First-principles data

Compound; System; Theory; Remark; Forward reaction barrier from the adsorbed state [eV]; Energy of the transition state above the separated reactants [eV]; Activation energy of the reverse reaction [eV]
clean mixed-dimer InP(001)-(2×4) surface; "reaction CBr4(g) → CBr3* + Br* (dissociative adsorption; CBr3 goes to the In atom and Br to the P atom) at the two atoms of one dimer (bare In and bare P), 2.77 nm² supercell"; r2SCAN+rVV10; this method missed its lab check on barriers; 0.66; -0.10; 1.29